Computed values

Formula	Symmetry	System	Theory	High-frequency dielectric constant used as input to AMSET
chalcopyrite CuGaTe2	-	-	perturbation theory (r2SCAN)	11.6
wurtzite ZnTe	P6_3mc	temperature: 600, bands: hse06, carriers: holes, doping: 19	perturbation theory (r2SCAN)	7.6
Al2TeS2	I4_1md	-	perturbation theory (r2SCAN)	5.2
monoclinic Cu2SiS3	Cc	-	perturbation theory (r2SCAN)	7.9
sulvanite Cu3NbSe4	P-43m	-	perturbation theory (r2SCAN)	7.2
Y4In4O11	P1	-	perturbation theory (r2SCAN)	5.2
Tl2CdSnTe4	I-42m	temperature: 900, bands: hse06, carriers: holes, doping: 19	perturbation theory (r2SCAN)	11.7
CdAlBiTe	R3m	temperature: 900, bands: hse06, carriers: electrons, doping: 19	perturbation theory (r2SCAN)	11.5
Sc2WO6	P4_2/mnm	-	perturbation theory (r2SCAN)	5.1
CsTlTe5	Cmcm	-	perturbation theory (r2SCAN)	14.1
MgHgTe2	I-42d	temperature: 600, bands: hse06, carriers: holes, doping: 19	perturbation theory (r2SCAN)	7.7
Zn2SiS4	I-42m	-	perturbation theory (r2SCAN)	5.1
CaAg2S2	P-3m1	-	perturbation theory (r2SCAN)	6.5
AgMg2GaS4	I-42m	-	perturbation theory (r2SCAN)	4.8
Li2HgSiSe4	I-42m	-	perturbation theory (r2SCAN)	6.1
RbK2Ag3P2	R-3m	-	perturbation theory (r2SCAN)	6.9
In2SiTe	I-42d	-	perturbation theory (r2SCAN)	11.8
BaCu2GeS4	P3121	-	perturbation theory (r2SCAN)	7.1
SrSn3S4	Pm	-	perturbation theory (r2SCAN)	11.0
Li2CdGeS4	Pmn2_1	temperature: 300, bands: hse06, carriers: holes, doping: 19	perturbation theory (r2SCAN)	4.5
Bi2SnSe4	R-3m	-	perturbation theory (r2SCAN)	18.9
K2HgSnSe4	I-42m	-	perturbation theory (r2SCAN)	5.9
Sn2SiS6	C2/c	-	perturbation theory (r2SCAN)	5.3
CuZn2InSe4	I-42m	-	perturbation theory (r2SCAN)	8.1